formula, space group, functional, remark, "E_mix (ref. LaZnHfAs3 and LaHgHfAs3, both P21/m) [meV per atom]"
La2ZnHgHf2As6, Pm, r2SCAN, doubtful: the cell and its end members may not have kept one structure, 4.503